Computed values

Compound	Case	Theory	Remark	Spin-orbit-induced change in the band-filling energy Ev − EF of the undoped host at equivalent rigid-band hole doping [eV]
1.4×10²¹ cm⁻³ C-doped GaAlAs2 (P-4m2 host, As-site dopant fraction 6.25%)	ordered alloy, periodic array of neutral dopants, at the undoped r2SCAN lattice	r²SCAN	not checked against measurements	0.094